band alignment in G0W0 (on r2SCAN's bands) gives Li2C2O2N8·4H2O(10-1) [P-1] an ionisation energy by G0W0 of 8.07 eV and an electron affinity by G0W0 at the most stable face of 2.16 eV. band alignment in G0W0 (on r2SCAN's bands) predicts that CdAlAsSe(11-20) [R3m] has an ionisation energy by G0W0 of 6.54 eV, an electron affinity by G0W0 of 4.21 eV, a margin for making hydrogen at pH 7 by G0W0 of -0.19 eV, a margin for making oxygen at pH 7 by G0W0 of 1.28 eV and a limiting margin for splitting neutral water by G0W0 at the most stable face of -0.19 eV. band alignment in G0W0 (on r2SCAN's bands) gives Ba3Sr4O7(107) [Immm] (atoms: as cut) an ionisation energy by G0W0 of 5.10 eV and an electron affinity by G0W0 of 0.62 eV. band alignment in G0W0 (on r2SCAN's bands) predicts that perovskite PrGaO3(100) (remark: about 0.7 eV less on a face of like energy; 4f levels left out) has an ionisation energy by G0W0 of 8.16 eV, an electron affinity by G0W0 of 2.09 eV, a barrier for holes from rutile TiO2 by G0W0 of -0.01 eV and a limiting barrier from rutile TiO2 by G0W0 of -0.01 eV. band alignment in G0W0 (on r2SCAN's bands) gives Bi2OSe2(001) [P4/nmm] an ionisation energy by G0W0 of 6.04 eV and an electron affinity by G0W0 at the most stable face of 4.82 eV. band alignment in G0W0 (on r2SCAN's bands) gives GeSi7(110) [P-43m] an ionisation energy by G0W0 of 5.86 eV and an electron affinity by G0W0 of 4.75 eV. band alignment in G0W0 (on r2SCAN's bands) gives Nd3TaO4Cl6(10-10) [P63/m] (remark: 4f levels left out) an ionisation energy by G0W0 of 10.25 eV and an electron affinity by G0W0 at the most stable face of 3.96 eV. band alignment in G0W0 (on r2SCAN's bands) predicts that the (100) surface of Bi2SeS2 [Pnma] has an ionisation energy by G0W0 of 6.19 eV and an electron affinity by G0W0 at the most stable face of 4.38 eV. band alignment in G0W0 (on r2SCAN's bands) gives K2PtTe2(011) [Immm] an ionisation energy by G0W0 of 4.42 eV and an electron affinity by G0W0 at the most stable face of 2.52 eV. band alignment in G0W0 (on r2SCAN's bands) predicts that Ta3TeI3Br4(0001) [P3m1] (remark: from the mean of two unlike faces) has an ionisation energy by G0W0 of 5.70 eV and an electron affinity by G0W0 at the most stable face of 4.25 eV. band alignment in G0W0 (on r2SCAN's bands) predicts that CdZn4Se4S(010) [Imm2] has an ionisation energy by G0W0 of 6.97 eV and an electron affinity by G0W0 at the most stable face of 4.35 eV. band alignment in G0W0 (on r2SCAN's bands) predicts that Pb3SnTe4(100) [Pm-3m] has an ionisation energy by G0W0 of 4.42 eV and an electron affinity by G0W0 at the most stable face of 4.00 eV. band alignment in G0W0 (on r2SCAN's bands) gives CdZn2S3(010) [Cc] an ionisation energy by G0W0 of 7.22 eV, an electron affinity by G0W0 of 4.07 eV, a margin for making hydrogen at pH 7 by G0W0 of -0.04 eV, a margin for making oxygen at pH 7 by G0W0 of 1.96 eV and a limiting margin for splitting neutral water by G0W0 at the most stable face of -0.04 eV. band alignment in G0W0 (on r2SCAN's bands) predicts that the (100) surface of PbIBr2 [C2/m] (remark: about 0.4 eV less on a face of like energy) has an ionisation energy by G0W0 of 7.71 eV and an electron affinity by G0W0 at the most stable face of 4.39 eV. band alignment in G0W0 (on r2SCAN's bands) gives the (1110) surface of CdZn4Se5 [I-4m2] an ionisation energy by G0W0 of 6.83 eV and an electron affinity by G0W0 at the most stable face of 4.40 eV. band alignment in G0W0 (on r2SCAN's bands) gives the (101) surface of SrCa4O5 [C2/m] (atoms: as cut) an ionisation energy by G0W0 of 5.89 eV and an electron affinity by G0W0 of -0.39 eV.